{"compound": "Fe3Co3Pt2", "space_group": "Pmmm", "method": "EAM (force field)", "lowest q = 0 optical phonon frequency ν_opt (minus sign if imaginary) [1/cm]": 90.41}
{"compound": "CrH2", "space_group": "Fm-3m", "method": "SevenNet-l3i5 (machine-learned potential)", "remark": "not the ground state", "lowest q = 0 optical phonon frequency ν_opt (minus sign if imaginary) [1/cm]": 690.0}
{"compound": "Ga5Al3Se8", "space_group": "P3m1", "system": "biaxially strained by +1% in the (0001) plane", "method": "PBE+D3(BJ)", "lowest q = 0 optical phonon frequency ν_opt (minus sign if imaginary) [1/cm]": 13.54}
{"compound": "SiC2", "space_group": "P-3m1", "method": "Tersoff (force field)", "lowest q = 0 optical phonon frequency ν_opt (minus sign if imaginary) [1/cm]": 270.0}
{"compound": "RhCuAl2", "space_group": "P4/mmm", "method": "PET-OMAD-S (machine-learned potential)", "lowest q = 0 optical phonon frequency ν_opt (minus sign if imaginary) [1/cm]": 133.3}
{"compound": "Ga2PAs", "space_group": "P3m1", "system": "+2.4% biaxial strain in the (0001) plane", "method": "MACE-MPA-0+D3(BJ) (machine-learned potential)", "lowest q = 0 optical phonon frequency ν_opt (minus sign if imaginary) [1/cm]": 79.93}
{"compound": "NaCuAs", "space_group": "P63/mmc", "method": "SevenNet-l3i5 (machine-learned potential)", "lowest q = 0 optical phonon frequency ν_opt (minus sign if imaginary) [1/cm]": 49.15}
{"compound": "K3PS2Se2", "space_group": "Fmm2", "method": "r2SCAN", "lowest q = 0 optical phonon frequency ν_opt (minus sign if imaginary) [1/cm]": 61.56}
{"compound": "O3-NaRhO2", "space_group": "R-3m", "system": "+3% (0001) biaxial strain, out-of-plane dimension fixed", "method": "PBEsol", "lowest q = 0 optical phonon frequency ν_opt (minus sign if imaginary) [1/cm]": 148.1, "relative permittivity ε_r (electronic contribution, averaged over directions)": 7.261, "directionally averaged long-wavelength refractive index": 2.695}
{"compound": "RuSe2", "space_group": "Pnnm", "method": "LDA", "lowest q = 0 optical phonon frequency ν_opt (minus sign if imaginary) [1/cm]": 128.5}
{"compound": "AlGa4As5", "space_group": "I-4", "method": "GFN1-xTB (tight binding)", "lowest q = 0 optical phonon frequency ν_opt (minus sign if imaginary) [1/cm]": 72.96}
{"compound": "MoSeTe", "space_group": "R3m", "method": "PET-OMat-S+D3(BJ) (machine-learned potential)", "lowest q = 0 optical phonon frequency ν_opt (minus sign if imaginary) [1/cm]": 139.4}
{"compound": "Mg2CdZnSe4", "space_group": "P4mm", "method": "PBEsol", "lowest q = 0 optical phonon frequency ν_opt (minus sign if imaginary) [1/cm]": -61.67}
{"compound": "Ga4Sb2AsP", "space_group": "P-42m", "method": "PBE", "lowest q = 0 optical phonon frequency ν_opt (minus sign if imaginary) [1/cm]": 60.80}
{"compound": "Sn3TiS4Se4", "space_group": "P-3m1", "method": "PET-OMAD-S+D3(BJ) (machine-learned potential)", "lowest q = 0 optical phonon frequency ν_opt (minus sign if imaginary) [1/cm]": 23.46}
{"compound": "Ta2AsP", "space_group": "Imm2", "system": "+3% uniaxial strain parallel to [010]", "method": "PBE", "lowest q = 0 optical phonon frequency ν_opt (minus sign if imaginary) [1/cm]": 127.6}